Computed values

r²SCAN run on CaMo₄Au₂ (Pmma, #51) finished: volume = 18.3 Å³ per atom
GGA-PBEsol run on Y₄Sc₅Zr₂Rh₉B₁₆ (P6/mmm, #191) finished: volume = 12.4 Å³ per atom
r2SCAN+rVV10 run on TaSbO₅ (P1̄, #2), nonmagnetic calculation finished: volume = 11.7 Å³ per atom
r²SCAN run on o-Ni₄B₃ finished: shear modulus = 118 GPa, Young's modulus = 310 GPa
r2SCAN+rVV10 run on Sc₂MnAlBi (P4/nmm, #129) finished: net moment = 0.00 μB per atom
AMSET (on r2SCAN's bands) run on monoclinic lead chromate, light: 405, lifetime: 1, gap: HSE06, bands: semilocal finished: mobility of electrons in the cell = 1.9 cm²/(V s), mobility of holes in the cell = 2.9 cm²/(V s)
r2SCAN+rVV10 run on Si3As2S3 (P1) finished: energy of formation = -0.45 eV per atom
r2SCAN+U run on DyNiPtO₄ (Pnma, #62) finished: energy of formation = -1.81 eV per atom
HSE run on MgCd2IrO6 (P21/c) finished: calculated least direct gap = 1.25 eV, density = 7.89 g/cm³, energy above competing phases = 32 meV/atom
r²SCAN run on KTlBiF₆ (P31c, #159) finished: shear modulus = 21 GPa, Young's modulus = 54 GPa
r²SCAN run on Y₂Zr₄O₁₁ (C2/m, #12) finished: density = 5.74 g/cm³, energy above competing phases = 29 meV/atom, cohesive energy = 7.44 eV/atom [experiment: Zr0.8Y0.4O2.2 (alloy, cubic, Fm-3m): density = 5.75 g/cm³ (single crystal, 298 K)]
GGA-PBEsol run on Fe7Co3Al10 (P2/m) (remark: the magnetic order is undecided) finished: net moment = 0.20 μB per atom
r2SCAN+U+rVV10 run on MnWO₄(SeO₃) (P2₁/c, #14) (remark: the magnetic order is undecided) finished: largest atomic moment = 2.55 μB, magnetisation = 0.29 T, lead of parallel spins over the best other order = 0.0 meV per magnetic atom
r²SCAN run on Ba₂La₂Ti₄H₃O₉ (P6₃/mmc, #194) finished: net moment = 0.05 μB per atom
r²SCAN run on BaVO₃ (P6₃/mmc, #194) (remark: the magnetic order is undecided) finished: largest atomic moment = 1.34 μB, magnetisation = 0.00 T, size of the spin polarisation at Fermi level = 0.00 %
a photovoltaic cell's simulation (drift-diffusion, with G0W0's gap and AMSET on r2SCAN's bands) run on Ba4As2Te (I-42d), light: 638, lifetime: 1, gap: G0W0, bands: semilocal finished: cell efficiency under the laser at 638 nm = 18.0 %, open-circuit voltage under the laser at 638 nm = 1.39 V, short-circuit current per watt under the laser at 638 nm = 227 mA/W, fill factor under the laser at 638 nm = 57 %